First-principles data

strained cells' levels (r²SCAN, without spin-orbit coupling) predicts that Mg4TeSe3 in R3m has an electron deformation potential of 2.7 eV.
phonons alone in r²SCAN, at 300 K gives ScNb$_2$B$_6$ in P6/mmm (spin-orbit: if heavy) an intrinsic (phonon-limited) resistivity ρ$_e$-ph at T = 300 K (r²SCAN plus SOC correction, if any) of 9.29 μΩ-cm and an electron mean free path λ at 300 K (r2SCAN, with any SOC correction) of 14.3 nm.
r2SCAN predicts that Sc$_2$WC$_2$ in C2/c has a maximum phonon frequency ω$_{max}$ at the Gamma point (no NAC) of 740 cm⁻¹, a lowest optical phonon frequency of 145 cm⁻¹ and a phonon ω$_{rms}$ of 411 cm⁻¹.
Boltzmann transport with scattering in proportion to the density of states (r²SCAN's bands fitted to HSE06's, with spin-orbit coupling) gives Y$_3$AlO$_6$ in Cmc2$_1$ (temperature: 900, bands: hse06, doping: 21) a Seebeck coefficient at 900 K and an electron concentration of 10²¹ cm⁻³ with a scattering rate proportional to the density of states of 4 μV/K and a Seebeck coefficient at 900 K and a hole concentration of 10²¹ cm⁻³ with a scattering rate proportional to the density of states of 129 μV/K.
r2SCAN predicts that CaPb$_3$Te$_4$ in Cmmm (temperature: 600, carriers: holes, doping: 19) has a calculated electronic band gap E$_g$ with SOC included of 0.21 eV.
r2SCAN predicts that TiTe$_5$ in Cmcm has an unscreened plasma frequency along a of 2.75 eV, a Drude plasma frequency for E ∥ b of 0.34 eV, a plasma frequency ω$_p$ along c of 2.88 eV and an in-plane ⟨ω$_p$⟩ (r2SCAN) of 2.82 eV.
r²SCAN+U with independent particles and r²SCAN+U's gap predicts that MgVO$_3$ in Cmcm has a spread of the absorption onset energy E$_{onset}$ between polarisations of 0.13 eV, an ε$_∞$ (IPA) of 3.59, an optical absorption coefficient α at 589 nm of 0.00 per μm and a theoretical maximum solar cell efficiency for a film 30 nm thick of 2.39 %.
HSE06, on the structure from r²SCAN+rVV10 gives Na$_2$PdS$_2$ in Cmc2$_1$ an electronic contribution to the relative permittivity at the HSE06 level of 5.63.
In experiments on CuN3 (tetragonal, I41/a), the density is 3.26 g/cm³ (298 K). r²SCAN+rVV10 predicts that CuN$_3$ in I4$_1$/amd has a ρ of 3.85 g/cm3, an energy relative to competing phases of 598 meV per atom and an E$_{coh}$ of 4.07 eV atom⁻¹.
r2SCAN gives La$_5$Ir$_2$ in C2/c an E$_f$ of -0.6 eV atom⁻¹.
r2SCAN predicts that Bi$_2$O$_2$(TeO$_3$) in Aem2 (gap: HSE06, wavelength: 589, thickness: 500) has a calculated Kane energy parameter of the lowest vertical band-to-band transition of 0.25 eV.
HSE06 gives wurtz-stannite Li$_2$CdGeS$_4$ an E$_f$ of -1.0 eV atom⁻¹.